{"formula": "strontium oxide SrO2", "sg": "I4/mmm, tetragonal", "xc": "r²SCAN", "electronic permittivity by r2SCAN": 3.10}